DFT results

formula	symmetry	system	theory	calculated band gap [eV]	measured
monoclinic Na2MgZrSe4	P2/m, monoclinic	biaxial ε∥ = +0.5%, (010) plane	HSE06	1.48	-
tetragonal ordered Mg0.25Cd0.25Zn0.5S	I-42m, tetragonal	under uniaxial strain of +0.75% in the [110] direction	r2SCAN	2.59	-
double perovskite LiLa2NbO6	-	under +1.5% shear between [001] and [010]	r2SCANh	4.90	-
BaZnO2	Cmcm	+2% biaxial strain in the (010) plane, other dimensions held	HSE06	3.69	-
orthorhombic Mn2SnSe4	Cmmm, orthorhombic	-	LDA	0.00	-
Ba4AsBrCl4	Cm	-	DD-r2SCANH	3.34	-
zinc-blende MgSe	F-43m	-	HSE06	3.64	band gap = 4.05 eV (zinc blende, 300 K)
hexagonal ordered Sc2In0.5Al0.5	P-6m2, hexagonal	under +1.5% shear between [0001] and [1-100]	HSE06	0.00	-
Ge	P43212	-	HSE06	0.97	-
orthorhombic zirconium germanate	Cmmm, orthorhombic	(010) plane strained biaxially by -2.25%, remaining dimensions unchanged	revM11	9.21	-
cubic cadmium selenide	F-43m, cubic	biaxial ε∥ = -1.2%, (110) plane	HSE06	1.49	unstrained CdSe (sphalerite, F-43m): band gap = 1.7 eV (300 K, direct)
triclinic Hg2Zn3CdSe6	P1, triclinic	-	DD-r2SCANH	1.36	-